Simulation summary

BiCdO₂Cl in P2₁/m; HSE06; computed least direct gap 4.28 eV
MgSnO3 in R3c; HSE06; magnetic moment 0.00 μB/atom